Calculations on N at the Σ3 (111)[1-10] STGB in bcc Mo (interstitial dopant, areal concentration 1.45×10¹⁸ m⁻²) with PBEsol + Landauer transport (remark: the same calculation in r2SCAN missed its lab check on pure metals' clean boundaries; may not be converged) yield an excess specific resistance relative to the clean boundary of 0.043 fΩ m², a specific resistance of 0.813 fΩ m², a mean electron reflection probability of 50.4 % and a conductance per area from the Landauer formula of 0.6207 ×10¹⁵ S/m².

With r²SCAN + Landauer transport, we obtain for interstitial C at the asymmetric 104° grain boundary (2 -3 5)/(-1 0 -1) in MnP-type NiSi (site ranked 76 of 147 from the most stable by a learned potential, 0.79 solute atoms per nm²) (remark: this method missed its lab check on pure metals' clean boundaries; may depend on the cell's size; may not be converged) an excess specific resistance relative to the clean boundary of 0.17 fΩ m², a specific resistance of 2.11 fΩ m², a R̄ (incident from (2 -3 5) grain) of 54.1 %, a R̄ (incident from (-1 0 -1) grain) of 57.5 % and a conductance per area from the Landauer formula of 0.2648 ×10¹⁵ S/m².

Calculations on the Ru-substituted Σ5 (310)[001] STGB (Al site) of CsCl-type RuAl (solute coverage of 1.18 nm⁻²) with PBEsol + Landauer transport (remark: the same calculation in r2SCAN missed its lab check on pure metals' clean boundaries; may not be converged) yield an excess specific resistance relative to the clean boundary of -0.060 fΩ m², a specific resistance of 2.18 fΩ m², a mean electron reflection probability of 74.1 % and a conductance per area from the Landauer formula of 0.3394 ×10¹⁵ S/m².

Calculations on the N impurity in a Σ5(001) twist boundary of FCC Cu (interstitial dopant, areal concentration 1.56×10¹⁸ m⁻²) with PBEsol + Landauer transport (remark: the same calculation in r2SCAN missed its lab check on pure metals' clean boundaries; may not be converged) yield an excess specific resistance relative to the clean boundary of 0.138 fΩ m², a specific resistance of 0.298 fΩ m², a mean electron reflection probability of 24.9 % and a conductance per area from the Landauer formula of 0.8339 ×10¹⁵ S/m².

With PBEsol + Landauer transport, we obtain for Co solute at the (11-21)[1-100] STGB in hcp Ru (sitting substitutionally on Ru positions, solute excess counted as 4.77 solute atoms per nm²) (remark: the same calculation in r2SCAN missed its lab check on pure metals' clean boundaries; what a magnetic solute adds depends strongly on the functional; the functionals differ on the solute's moment; may not be converged) an excess specific resistance relative to the clean boundary of 0.031 fΩ m², a specific resistance of 0.429 fΩ m², a mean electron reflection probability of 40.1 % and a conductance per area from the Landauer formula of 0.9363 ×10¹⁵ S/m².

Calculations on C_i at the (113) twin boundary in TiSi2 (C54) (solute density 2.79 per nm², axis labels chosen so that a < b < c) with LAK + Landauer transport (remark: the same calculation in r2SCAN missed its lab check on pure metals' clean boundaries; may not be converged) yield an excess specific resistance relative to the clean boundary of 0.27 fΩ m², a specific resistance of 1.93 fΩ m², a mean electron reflection probability of 53.8 % and a conductance per area from the Landauer formula of 0.2792 ×10¹⁵ S/m².

With PBEsol + Landauer transport, we obtain for substitutional Cl on the Al site at the Σ7(321)[-111] symmetric tilt grain boundary in CsCl-type NiAl (solute coverage of 3.26 nm⁻²) (remark: the same calculation in r2SCAN missed its lab check on pure metals' clean boundaries; the solute changed the boundary's structure; may not be converged) an excess specific resistance relative to the clean boundary of 0.232 fΩ m², a specific resistance of 0.941 fΩ m², a mean electron reflection probability of 49.7 % and a conductance per area from the Landauer formula of 0.5279 ×10¹⁵ S/m².

Calculations on the oxygen-containing Σ = 7 (321)[-111] symmetrical tilt boundary in body-centred cubic W (interstitial dopant, areal concentration 1.06×10¹⁸ m⁻²) with r²SCAN + Landauer transport (remark: this method missed its lab check on pure metals' clean boundaries; may not be converged) yield an excess specific resistance relative to the clean boundary of 0.1 fΩ m², a specific resistance of 1.27 fΩ m², a mean electron reflection probability of 51.4 % and a conductance per area from the Landauer formula of 0.4048 ×10¹⁵ S/m².

Calculations on the asymmetric Σ17 61.9° (1 -5 5)/(-7 -1 1) GB in fluorite-type CoSi2 with interstitial C (MLFF-screened site, rank 3 out of 107 counting from the most stable, areal solute concentration 0.99 atoms/nm²) with r²SCAN + Landauer transport (remark: this method missed its lab check on pure metals' clean boundaries; may depend on the cell's size; may not be converged) yield an excess specific resistance relative to the clean boundary of 0.13 fΩ m², a specific resistance of 3.09 fΩ m², a R̄ (incident from (1 -5 5) grain) of 71.3 %, a R̄ (incident from (-7 -1 1) grain) of 71.0 % and a conductance per area from the Landauer formula of 0.2299 ×10¹⁵ S/m².

Calculations on O interstitial at the asymmetric Σ27 (1 -4 1)/(-11 -4 5) grain boundary in fcc Rh (35.4° misorientation) (MLFF-screened site, rank 46 out of 146 counting from the most stable, areal solute concentration 1.09 atoms/nm²) with PBEsol + Landauer transport (remark: the same calculation in r2SCAN missed its lab check on pure metals' clean boundaries) yield an excess specific resistance relative to the clean boundary of 0.025 fΩ m², a specific resistance of 0.480 fΩ m², a R̄ (incident from (1 -4 1) grain) of 53.1 %, a R̄ (incident from (-11 -4 5) grain) of 52.7 % and a conductance per area from the Landauer formula of 1.101 ×10¹⁵ S/m².

Calculations on S at the Σ11 (113)[1-10] symmetric tilt grain boundary in fcc Ir (sitting substitutionally on Ir positions, solute excess counted as 1.17 solute atoms per nm²) with PBEsol + Landauer transport (remark: the same calculation in r2SCAN missed its lab check on pure metals' clean boundaries; may not be converged) yield an excess specific resistance relative to the clean boundary of 0.058 fΩ m², a specific resistance of 0.336 fΩ m², a mean electron reflection probability of 40.8 % and a conductance per area from the Landauer formula of 1.214 ×10¹⁵ S/m².

Calculations on Si substituting for Mo at the asymmetric 60° grain boundary (-9 3 4)/(-5 -1 20) in C11b MoSi2 (3.32 antisite defects per nm², lowest-energy structure found) with LAK + Landauer transport (remark: the same calculation in r2SCAN missed its lab check on pure metals' clean boundaries; includes any change in the boundary's own structure; a lower structure may exist; sensitive to the cell, as the crystal has few channels; may not be converged) yield an excess specific resistance relative to the clean boundary of 11.2 fΩ m².